Within HSE06 ΔSCF on r2SCAN+rVV10 geometries, a Sb atom (in C8H24GeO2SbSi2; bonded to Ge and 2 Si) of the adsorbed product of the step O-Ge(OMe)3* + Sb(SiMe3)3 → O-Ge(OMe)2(Sb(SiMe3)2)* + SiMe3(OMe) (earlier: Ge(OMe)4 binds at O-H and loses OMe as MeOH) on α-cristobalite SiO2(101) with 4.9 single silanols per nm² (coverage 0.61 per nm²) (remark: not checked against measurements; the product may have lower forms; less sure, as electrons probably drifted into a level that the hole pulls down) is found to have a core-level Sb 3d5/2 binding-energy shift (relative to Sb bonded to 3 Si in gaseous Sb(SiMe3)3) of 1.09 eV.